{"compound": "gaseous CH3CH(CH3)CH2CH(CH3)CH3", "system": "at 10 Pa with 100 Pa N2 as the bath gas", "method": "unimolecular rate theory on r2SCAN-D4//PBE0-D3(BJ)", "remark": "the same calculation in ωB97M-V missed its lab check on main-group rates", "log10 of an upper bound on the total one-step unimolecular decomposition rate in s⁻¹ (100 °C)": -23.2, "log10 of an upper bound on the total one-step unimolecular decomposition rate in s⁻¹ (200 °C)": -13.8, "log10 of an upper bound on the total one-step unimolecular decomposition rate in s⁻¹ (300 °C)": -7.7, "log10 of an upper bound on the total one-step unimolecular decomposition rate in s⁻¹ (400 °C)": -3.4, "temperature at which an upper bound on the total one-step unimolecular decomposition rate reaches 0.01 s⁻¹ [°C]": 440}
{"compound": "gaseous Cu(hfac)(vtms)", "system": "10 Pa in 100 Pa of N2, hfac: hexafluoroacetylacetonate, vtms: vinyltrimethylsilane, SiC5H12", "method": "unimolecular rate theory on r2SCAN-D4//PBE0-D3(BJ)", "remark": "the same calculation in ωB97M-V missed its lab check on main-group rates", "log10 of an upper bound on the total one-step unimolecular decomposition rate in s⁻¹ (100 °C)": -10.6, "log10 of an upper bound on the total one-step unimolecular decomposition rate in s⁻¹ (200 °C)": -4.1, "log10 of an upper bound on the total one-step unimolecular decomposition rate in s⁻¹ (300 °C)": 0.1, "log10 of an upper bound on the total one-step unimolecular decomposition rate in s⁻¹ (400 °C)": 3.0, "temperature at which an upper bound on the total one-step unimolecular decomposition rate reaches 0.01 s⁻¹ [°C]": 245}
{"compound": "gaseous WOI2", "system": "at 10 Pa with 100 Pa N2 as the bath gas", "method": "unimolecular rate theory on ωB97M-V//PBE0-D3(BJ)", "remark": "this method missed its lab check on main-group rates", "log10 of an upper bound on the total one-step unimolecular decomposition rate in s⁻¹ (100 °C)": -29.5, "log10 of an upper bound on the total one-step unimolecular decomposition rate in s⁻¹ (200 °C)": -20.7, "log10 of an upper bound on the total one-step unimolecular decomposition rate in s⁻¹ (300 °C)": -15.1, "log10 of an upper bound on the total one-step unimolecular decomposition rate in s⁻¹ (400 °C)": -11.1}
{"compound": "gaseous WF4", "system": "at 10 Pa with 100 Pa N2 as the bath gas", "method": "unimolecular rate theory on r2SCAN-D4//PBE0-D3(BJ)", "remark": "the same calculation in ωB97M-V missed its lab check on main-group rates; the fastest channel needs a change of spin, so may be far slower", "log10 of an upper bound on the total one-step unimolecular decomposition rate in s⁻¹ (100 °C)": -55.9, "log10 of an upper bound on the total one-step unimolecular decomposition rate in s⁻¹ (200 °C)": -40.6, "log10 of an upper bound on the total one-step unimolecular decomposition rate in s⁻¹ (300 °C)": -30.8, "log10 of an upper bound on the total one-step unimolecular decomposition rate in s⁻¹ (400 °C)": -24.0}
{"compound": "gaseous cyclo[CH(CH3)CH2CH2CH2CH2CH2]", "system": "at 10 Pa with 100 Pa N2 as the bath gas", "method": "unimolecular rate theory on PBE0-D3(BJ)", "remark": "the same calculation in ωB97M-V missed its lab check on main-group rates; faster routes may be missing", "log10 of an upper bound on the total one-step unimolecular decomposition rate in s⁻¹ (100 °C)": -30.9, "log10 of an upper bound on the total one-step unimolecular decomposition rate in s⁻¹ (200 °C)": -20.3, "log10 of an upper bound on the total one-step unimolecular decomposition rate in s⁻¹ (300 °C)": -13.3, "log10 of an upper bound on the total one-step unimolecular decomposition rate in s⁻¹ (400 °C)": -8.5, "temperature at which an upper bound on the total one-step unimolecular decomposition rate reaches 0.01 s⁻¹ [°C]": 605}
{"compound": "gaseous WCl4", "system": "at 10 Pa with 100 Pa N2 as the bath gas", "method": "unimolecular rate theory on CCSD(T)//PBE0-D3(BJ)", "remark": "the same calculation in ωB97M-V missed its lab check on main-group rates", "log10 of an upper bound on the total one-step unimolecular decomposition rate in s⁻¹ (100 °C)": -33.1, "log10 of an upper bound on the total one-step unimolecular decomposition rate in s⁻¹ (200 °C)": -22.7, "log10 of an upper bound on the total one-step unimolecular decomposition rate in s⁻¹ (300 °C)": -16.2, "log10 of an upper bound on the total one-step unimolecular decomposition rate in s⁻¹ (400 °C)": -11.8}
{"compound": "gaseous ZnBr2", "system": "at 10 Pa with 100 Pa N2 as the bath gas", "method": "unimolecular rate theory on ωB97M-V//PBE0-D3(BJ)", "remark": "this method missed its lab check on main-group rates", "log10 of an upper bound on the total one-step unimolecular decomposition rate in s⁻¹ (100 °C)": -39.3, "log10 of an upper bound on the total one-step unimolecular decomposition rate in s⁻¹ (200 °C)": -28.7, "log10 of an upper bound on the total one-step unimolecular decomposition rate in s⁻¹ (300 °C)": -21.9, "log10 of an upper bound on the total one-step unimolecular decomposition rate in s⁻¹ (400 °C)": -17.1}
{"compound": "gaseous SiF3CH3", "system": "at 10 Pa with 100 Pa N2 as the bath gas", "method": "unimolecular rate theory on ωB97M(2)//PBE0-D3(BJ)", "remark": "the same calculation in ωB97M-V missed its lab check on main-group rates", "log10 of an upper bound on the total one-step unimolecular decomposition rate in s⁻¹ (100 °C)": -41.7, "log10 of an upper bound on the total one-step unimolecular decomposition rate in s⁻¹ (200 °C)": -29.0, "log10 of an upper bound on the total one-step unimolecular decomposition rate in s⁻¹ (300 °C)": -20.7, "log10 of an upper bound on the total one-step unimolecular decomposition rate in s⁻¹ (400 °C)": -14.9}